Simulation summary

crystal	case	theory	remark	result
amorphous SiO2 bearing 4.1 silicon-bound CH3 groups per square nanometer	C atom (in C4F5; bonded to 3 C) of reacted hexafluorobutadiene (split into C5H3F5 (with CH3 from the slab, with no bond to the surface) and F (on Si)), coverage 0.69 × 10¹⁴ cm⁻²	HSE06 ΔSCF on r2SCAN+rVV10 geometries	its lab check passed, but had no case like this; one small patch, and a learned potential made the glass; other products may be lower	core-level C 1s binding energy (from the vacuum level of the adsorbate-free surface, calibrated to one measured line) 291.59 eV
amorphous phase of In-Ga-Zn-O with 3:2:1 cation stoichiometry	In atom (with a share of the trapped electrons; neighbours O at 2.04, 2.18, 2.19 and 2.50 Å; nearest metal Ga at 2.94 Å; 4.62 Å from the defect) at an O vacancy holding one H (charge -1; as H on metal; the missing O was bonded to 2 In and 2 Ga; nearest metals In at 2.0 Å, In at 2.3 Å, Ga at 2.3 Å, Ga at 2.3 Å and In at 2.9 Å)	HSE06 ΔSCF on r2SCAN geometries	not checked against measurements; a learned potential made the glass; it may ionize in a larger cell; metals trap two of the electrons, and in HSE06 such forms are almost never as stable as charge +1; without the cell's charged background, about 0.2 eV higher per unit of positive charge	core-level In 3d binding-energy shift (relative to its element's mean in the defect-free film) -1.05 eV
bare Mo(110)	reaction ZnEt2 → ZnEt* + Et* (ZnEt2 = diethylzinc) at a full inhibitor layer of (dimethylamino)trimethylsilane (bound by SiMe3(NMe2) → SiC5H14N* + ½ H2; 2.0 per nm²), 1.54 nm² cell, gas at 10 Pa	transition-state theory on r2SCAN+rVV10	not checked against measurements; a lower path may exist; from a constrained structure, not a true saddle; the inhibitors move aside, over an unknown barrier; the top may be a constrained point on the way into the layer; with estimated vibrations	log10 of the prefactor of the reaction from the adsorbed state in s⁻¹ (250 °C) 12.1; log10 of the rate constant of the reaction from the adsorbed state in s⁻¹ (250 °C) 2.2
Ge dangling bond backed by two Si and one Ge near the interface of SiO2 on relaxed Si0.5Ge0.5(001)	0.5 Å into the Si0.5Ge0.5 from interface 2, total charge 0, reaction: Ge• + H2 → Ge-H + H	r²SCAN	one path at one site in one model; the released atom ends up bonded, not free; the reactants have a lower arrangement; the same calculation in HSE06 missed its lab check	energy of the initial state relative to the neutral dangling bond alone and H2 in the gas 0.71 eV